{"formula": "O vacancy with added S near the amorphous Al2O3/amorphous InGaZnO4 interface", "case": "2.0 angstroms inside the Al2O3 (amorphous) from interface 1", "xc": "r2SCAN meta-GGA", "remark": "one site in one model; a lower structure may be missing; not checked against measurements", "binding energy of S relative to a free S atom (positive if bound), charge state +2 before and after binding [eV]": 2.71, "binding energy of S relative to a free S atom (positive if bound), Fermi level at the VBM of amorphous InGaZnO4 [eV]": 2.71, "detachment energy of sulfur as a free atom when the Fermi level lies at midgap of amorphous InGaZnO4 [eV]": 2.71, "energy released on binding a free S atom, with the Fermi level at the conduction-band minimum of amorphous InGaZnO4 [eV]": 3.36}
{"formula": "O vacancy with added S near the amorphous SiO2/amorphous InGaZnO4 interface", "case": "1.2 angstroms inside the InGaZnO4 (amorphous) from interface 2", "xc": "HSE06 hybrid DFT", "remark": "one site in one model; not checked against measurements", "binding energy of S relative to a free S atom (positive if bound), charge state 0 before and after binding [eV]": 4.72, "energy released on binding a free S atom, with the Fermi level at the conduction-band minimum of amorphous InGaZnO4 [eV]": 4.72}